Simulation summary

Within HSE06, orthorhombic In2S2Se (Imm2) is found to have a calculated minimum direct energy gap of 1.295 eV.